Computed values

1. Nb5Au (100) (Cmmm, No. 65), 9.2 Å film: LDA work function 4.7 eV
2. Fe3PtNi2 (P4/mmm), (110) surface, 5.5 Å film: HSEsol work function 4.7 eV
3. W5As4 (110) (I4/m, No. 87), 20.3 Å film: HSE06 work function 4.1 eV
4. Hf2Zn3 (001) (Cmcm, No. 63), 8.4 Å film: HISS work function 4.4 eV
5. ordered YTe0.5Se0.5 (11-20) (P63/mmc, No. 194), 10.2 Å film: LDA work function 3.2 eV
6. HfZr2TiN4 (P4mm), (110) surface, 9.0 Å film: r²SCAN work function 2.0 eV
7. Pd8AuZn2 (C2/m), (100) surface, 13.1 Å film: r²SCAN work function 4.7 eV
8. Ni8SnAs2 (001) (P-1, No. 2), 18.0 Å film: WC work function 4.7 eV